Simulation summary

Q: What does vdW-DF3-opt1 give for the (001) face of ZrWGe [Pnma, #62] (slab thickness = 12.4 Å) (remark: doubtful: it includes the strain energy of another functional's geometry)?
A: The specific surface energy is 2.45 J m⁻².

Q: What does rev-vdW-DF2 give for VTe2 [R3m, #160]?
A: The calculated band-gap energy is 0.00 eV.

Q: What does LDA give for the (11-20) face of Zr2TiN [P63/mmc, #194] (slab thickness = 6.3 Å)?
A: The electron work function is 3.24 eV.

Q: What does PBEsol give for AgAlSiTe2Se2 [C2, #5]?
A: The compression modulus is 36 GPa.

Task: estimate the HSE06 result for a (110)-cut slab of Ca2Pd2In3 (approximately 8 Å thick, indexed in the ordered unit cell, with Ba on the outermost Ca sites) (remark: doubtful).
Answer: density of states N(E) averaged over approximately EF ± 0.2 eV 0.414 states/eV per atom

Task: estimate the r2SCAN result for the (100) face of CaRhSb2 [P4/nmm, #129] (slab thickness = 10.8 Å) (remark: doubtful).
Answer: density of states N(E) averaged over approximately EF ± 0.2 eV 0.453 states/eV per atom

Task: estimate the r2SCAN+D3(BJ) result for Mo3VTeSSe6 [Pm].
Answer: density of states N(E) averaged over approximately EF ± 0.4 eV 0.356 states/eV per atom and ΔE_mix vs. Pm Mo3VS2Se6 and Pm Mo3VTe2Se6 -6.382 meV atom⁻¹

Task: estimate the r2SCAN result for TaAgPdCu [P4/nmm].
Answer: density ρ 12.49 g/cm^3, mean NN distance 2.695 Å, Ag–neighbour distance averaged over the 12 closest atoms 2.787 Å and Pd–neighbour distance averaged over the 12 closest atoms 2.785 Å

Task: estimate the r2SCAN result for SrRuIr2Ga4 [R-3m, #166].
Answer: density of states N(E) averaged over approximately EF ± 0.4 eV 0.361 states/eV per atom

Task: estimate the HSE06 result for a neutral C-site vacancy (site 1 of 2) in TaNb2CN2 [P3m1, #156] (48-site supercell, all Δμ = 0 relative to the elemental phases) (remark: doubtful: it includes the strain energy of another functional's geometry).
Answer: E_f 1.78 eV

Q: What does DSH give for K2NaGaI4 [P2/m, #10]?
A: The calculated largest spacing between adjacent energy levels near the Fermi level is 4.858 eV and the calculated E_LUMO − E_HOMO is 4.858 eV.

Q: What does PBEsol give for the (010) surface of In3SbS6 [P21/m] (5.8 Å film)?
A: The ionization energy is 5.61 eV.

Task: estimate the HSE06 result for the (11-20) face of TlCdSbCl6 [P312, #149] (slab thickness = 3.4 Å).
Answer: specific surface energy 0.14 J m⁻²

Task: estimate the PET-OMat-S (machine-learned potential) result for In2Ga6AsP3Sb4 [Fmm2, #42].
Answer: vL (polycrystal) 4.316 km/s, vt (polycrystal) 2.483 km/s and elastic Debye temperature θD 273.4 K

Q: What does PBEsol give for the (110) face of ScAgZn2 [F-43m, #216] (slab thickness = 4.5 Å) (remark: doubtful)?
A: The density of states N(E) averaged over approximately EF ± 0.2 eV is 0.572 states/eV per atom.

Q: What does r2SCAN give for the (101) face of BaRuP [P4/nmm, #129] (slab thickness = 11.2 Å)?
A: The specific surface energy is 0.94 J m⁻².